Computed values

Calculations on La3MnAlSe7 in P63 with r2SCAN+rVV10 yield a F_vib including zero-point energy at 50 K of 26 meV per atom, a F_vib including zero-point energy at 100 K of 21 meV per atom, a F_vib including zero-point energy at 200 K of -3 meV per atom, a F_vib including zero-point energy at 298 K of -37 meV per atom, a F_vib including zero-point energy at 600 K of -186 meV per atom and a F_vib including zero-point energy at 1000 K of -444 meV per atom. With r2SCAN+U, we obtain for Ba2V3O9 in P21 a F_vib including zero-point energy at 50 K of 68 meV per atom, a F_vib including zero-point energy at 100 K of 65 meV per atom, a F_vib including zero-point energy at 200 K of 53 meV per atom, a F_vib including zero-point energy at 298 K of 34 meV per atom, a F_vib including zero-point energy at 600 K of -62 meV per atom and a F_vib including zero-point energy at 1000 K of -244 meV per atom. With r2SCAN+rVV10, we obtain for Ag2HgGeTe3Se in Cm a F_vib including zero-point energy at 50 K of 17 meV per atom, a F_vib including zero-point energy at 100 K of 8 meV per atom, a F_vib including zero-point energy at 200 K of -25 meV per atom, a F_vib including zero-point energy at 298 K of -70 meV per atom, a F_vib including zero-point energy at 600 K of -250 meV per atom and a F_vib including zero-point energy at 1000 K of -550 meV per atom. With DFT-r2SCAN, we obtain for K3V(O2)4 in I-42m a F_vib including zero-point energy at 50 K of 62 meV per atom, a F_vib including zero-point energy at 100 K of 59 meV per atom, a F_vib including zero-point energy at 200 K of 46 meV per atom, a F_vib including zero-point energy at 298 K of 24 meV per atom, a F_vib including zero-point energy at 600 K of -78 meV per atom and a F_vib including zero-point energy at 1000 K of -269 meV per atom. Calculations on Ba2LaNbO6 in R-3 with DFT-r2SCAN yield a F_vib including zero-point energy at 50 K of 47 meV per atom, a F_vib including zero-point energy at 100 K of 44 meV per atom, a F_vib including zero-point energy at 200 K of 27 meV per atom, a F_vib including zero-point energy at 298 K of 2 meV per atom, a F_vib including zero-point energy at 600 K of -115 meV per atom and a F_vib including zero-point energy at 1000 K of -327 meV per atom. Calculations on ordered W0.25Mo0.75Te0.5S1.5 in P-6m2 with r2SCAN+rVV10 yield a F_vib including zero-point energy at 50 K of 47 meV per atom, a F_vib including zero-point energy at 100 K of 45 meV per atom, a F_vib including zero-point energy at 200 K of 32 meV per atom, a F_vib including zero-point energy at 298 K of 11 meV per atom, a F_vib including zero-point energy at 600 K of -95 meV per atom and a F_vib including zero-point energy at 1000 K of -293 meV per atom. Calculations on LiLa2ReO6 in P21/c with DFT-r2SCAN yield a F_vib including zero-point energy at 50 K of 58 meV per atom, a F_vib including zero-point energy at 100 K of 56 meV per atom, a F_vib including zero-point energy at 200 K of 45 meV per atom, a F_vib including zero-point energy at 298 K of 25 meV per atom, a F_vib including zero-point energy at 600 K of -72 meV per atom and a F_vib including zero-point energy at 1000 K of -256 meV per atom. With DFT-r2SCAN, we obtain for Ni21InB20 in Pm-3m a F_vib including zero-point energy at 50 K of 71 meV per atom, a F_vib including zero-point energy at 100 K of 69 meV per atom, a F_vib including zero-point energy at 200 K of 60 meV per atom, a F_vib including zero-point energy at 298 K of 44 meV per atom, a F_vib including zero-point energy at 600 K of -41 meV per atom and a F_vib including zero-point energy at 1000 K of -208 meV per atom. Calculations on BaBi2F12 in P-1 with r2SCAN+rVV10 yield a F_vib including zero-point energy at 50 K of 47 meV per atom, a F_vib including zero-point energy at 100 K of 44 meV per atom, a F_vib including zero-point energy at 200 K of 28 meV per atom, a F_vib including zero-point energy at 298 K of 3 meV per atom, a F_vib including zero-point energy at 600 K of -113 meV per atom and a F_vib including zero-point energy at 1000 K of -325 meV per atom. With DFT-r2SCAN, we obtain for SrCu4Sn2 in I4/mcm a F_vib including zero-point energy at 50 K of 23 meV per atom, a F_vib including zero-point energy at 100 K of 17 meV per atom, a F_vib including zero-point energy at 200 K of -7 meV per atom, a F_vib including zero-point energy at 298 K of -43 meV per atom, a F_vib including zero-point energy at 600 K of -197 meV per atom and a F_vib including zero-point energy at 1000 K of -462 meV per atom. Calculations on Ba4HfAs4 in P42/nmc with r2SCAN+rVV10 yield a F_vib including zero-point energy at 50 K of 18 meV per atom, a F_vib including zero-point energy at 100 K of 11 meV per atom, a F_vib including zero-point energy at 200 K of -19 meV per atom, a F_vib including zero-point energy at 298 K of -61 meV per atom, a F_vib including zero-point energy at 600 K of -232 meV per atom and a F_vib including zero-point energy at 1000 K of -520 meV per atom. With DFT-r2SCAN, we obtain for Al5O8 in P63mc a F_vib including zero-point energy at 50 K of 87 meV per atom, a F_vib including zero-point energy at 100 K of 86 meV per atom, a F_vib including zero-point energy at 200 K of 82 meV per atom, a F_vib including zero-point energy at 298 K of 73 meV per atom, a F_vib including zero-point energy at 600 K of 13 meV per atom and a F_vib including zero-point energy at 1000 K of -121 meV per atom.